{"compound": "amorphous InGaZnO4 (cooled at 270 K/ps)", "system": "O atom (neighbours Zn at 1.93 Å (which has 4 O), Zn at 2.04 Å (4 O), Zn at 2.10 Å (3 O), In at 2.14 Å (5 O); 2.95 Å from the defect) at an O vacancy holding two H (charge 0; as two H on metals; the missing O was bonded to 3 Zn; nearest metals Zn at 1.6 Å, Zn at 2.1 Å, Zn at 2.3 Å, Zn at 3.1 Å and In at 3.7 Å)", "method": "LAK on r2SCAN geometries", "remark": "such values missed their lab check; a learned potential made the glass; the sign means little, as η is near 1", "quadrupole coupling C_Q of ¹⁷O [MHz]": -0.74, "field-gradient asymmetry η": 0.89}
{"compound": "Ru2Al3", "space_group": "I4/mmm", "system": "Os2Al3-type structure, in tension along [100], other stresses relaxed", "method": "DFT-PBEsol", "true tensile stress (at 12.5% tensile strain) [GPa]": 20.4, "true tensile stress (at 15% tensile strain) [GPa]": 17.9}
{"compound": "hydroxylated α-Al2O3(0001), with 15.3 bridging OH per nm²", "system": "band of the bend of OH bonded to two Al (the 2nd highest in wavenumber of 3 such; one mode per cell) at the reacting site before the step O-H* + HfCl4 → O-HfCl3* + HCl, 1.4 nm² cell", "method": "r2SCAN+rVV10", "remark": "such values missed their lab check in r2SCAN+rVV10; less sure, as it couples to atoms that were held", "harmonic wavenumber [cm-1]": 811, "harmonic wavenumber with D in place of H [cm-1]": 641}
{"compound": "a free-standing (001) film of 6 cation layers cut from non-polar orthorhombic (Pbcn) HfO2", "system": "indexed on a 4.9 × 5.7 × 5.2 Å cell, with 2 H2O taken up on each face per 28 Å² cell", "method": "HSE06 on r2SCAN+rVV10 geometries", "remark": "the same calculation in r2SCAN+rVV10 missed its lab check", "surface energy (mean of both faces, relative to the crystal and free H2O at 0 K) [J/m2]": -0.15, "energy change from the bare film (per H2O taken up, negative if favorable) [eV]": -1.566}